{"compound": "KLaTi₂O₆", "space_group": "C2/m", "system": "-1% uniaxial strain along [010]", "method": "r2SCAN", "remark": "without LO-TO splitting", "highest zone-center phonon [cm⁻¹]": 832}
{"compound": "ZrPt3B", "space_group": "Pm-3m", "method": "GAM", "remark": "without LO-TO splitting", "highest zone-center phonon [cm⁻¹]": 536}
{"compound": "BaSnHgO₂Cl₂", "space_group": "Cm", "system": "on the lattice of SnPbHgO2Cl2", "method": "r2SCAN", "remark": "without LO-TO splitting", "highest zone-center phonon [cm⁻¹]": 559}
{"compound": "Ba₃In₄O₉", "space_group": "R3̄", "system": "on the lattice of Ba3Sc4O9", "method": "PBEsol", "remark": "without LO-TO splitting", "highest zone-center phonon [cm⁻¹]": 769}
{"compound": "Heusler ZrPd2Al", "space_group": "Fm-3m", "system": "+1% biaxial strain in the (001) plane", "method": "MACE-MPA-0 (machine-learned potential)", "remark": "without LO-TO splitting", "highest zone-center phonon [cm⁻¹]": 227}
{"compound": "Ca₂MgNBi", "space_group": "P4/mmm", "method": "r2SCAN", "remark": "without LO-TO splitting", "highest zone-center phonon [cm⁻¹]": 407}
{"compound": "Sr₂ScSbO₆", "space_group": "I4/m", "system": "+1.6% biaxial strain in the (110) plane", "method": "r2SCAN", "remark": "without LO-TO splitting", "highest zone-center phonon [cm⁻¹]": 765}
{"compound": "Ta₂NbAsB₂", "space_group": "Amm2", "method": "PET-OMAD-S (machine-learned potential)", "remark": "without LO-TO splitting", "highest zone-center phonon [cm⁻¹]": 553}
{"compound": "CdZn4Te4S", "space_group": "I-4", "method": "Stillinger-Weber (force field)", "remark": "without LO-TO splitting", "highest zone-center phonon [cm⁻¹]": 408}
{"compound": "Na₇BiO₆", "space_group": "R3", "method": "MACE-MPA-0 (machine-learned potential)", "remark": "without LO-TO splitting", "highest zone-center phonon [cm⁻¹]": 533}
{"compound": "YNi2GeP", "space_group": "I4mm", "method": "PET-OMat-S (machine-learned potential)", "remark": "without LO-TO splitting", "highest zone-center phonon [cm⁻¹]": 323}
{"compound": "Pb3ZnSe3Te", "space_group": "R3m", "method": "HSE06", "remark": "without LO-TO splitting", "highest zone-center phonon [cm⁻¹]": 159}
{"compound": "VPd7", "space_group": "Fm-3m", "method": "r2SCAN", "remark": "without LO-TO splitting", "highest zone-center phonon [cm⁻¹]": 234}
{"compound": "In₃GaAsPSb₂", "space_group": "Cm", "system": "-1.5% biaxial strain in the (001) plane, other dimensions held", "method": "PBEsol", "remark": "without LO-TO splitting", "highest zone-center phonon [cm⁻¹]": 343}
{"compound": "Cd₂Ga₂S₅", "space_group": "P3̄m1", "system": "on the lattice of Mg2Ga2S5", "method": "BEEF-vdW", "remark": "without LO-TO splitting", "highest zone-center phonon [cm⁻¹]": 443}
{"compound": "Ga₃Al₂N₄P", "space_group": "R3m", "system": "+0.5% biaxial strain in the (10-10) plane", "method": "PBEsol", "remark": "without LO-TO splitting", "highest zone-center phonon [cm⁻¹]": 708}
{"compound": "HfCu2Al", "space_group": "Fm-3m", "system": "on the lattice of TiCu2Al", "method": "HSE06", "remark": "without LO-TO splitting", "highest zone-center phonon [cm⁻¹]": 306}
{"compound": "Li₂CdI₄", "space_group": "P4̄2m", "method": "r2SCAN+D3(BJ)-ATM", "remark": "without LO-TO splitting", "highest zone-center phonon [cm⁻¹]": 311}
{"compound": "BaIrNiAs₂", "space_group": "I4̄m2", "method": "PBEsol", "remark": "without LO-TO splitting", "highest zone-center phonon [cm⁻¹]": 244}
{"compound": "Hg2ZnSeTe2", "space_group": "Imm2", "system": "at 1.5 GPa", "method": "Stillinger-Weber (force field)", "remark": "without LO-TO splitting", "highest zone-center phonon [cm⁻¹]": 301}
{"compound": "BaSr₄N₂S₂", "space_group": "C2/m", "method": "r2SCAN", "remark": "without LO-TO splitting", "highest zone-center phonon [cm⁻¹]": 381}
{"compound": "HfSnS₂Se₂", "space_group": "Cm", "system": "-3% uniaxial strain along [001]", "method": "rVV10", "remark": "without LO-TO splitting", "highest zone-center phonon [cm⁻¹]": 302}
{"compound": "Ti₂MoPd", "space_group": "P4/mmm", "method": "EAM (force field)", "remark": "without LO-TO splitting", "highest zone-center phonon [cm⁻¹]": 243}
{"compound": "HfTaSi", "space_group": "P4/nmm", "method": "PET-OMat-S (machine-learned potential)", "remark": "without LO-TO splitting", "highest zone-center phonon [cm⁻¹]": 349}